{"formula": "SrVBO4", "sg": "Ccc2", "xc": "r²SCAN", "total magnetic moment per atom [μB per atom]": 0.29}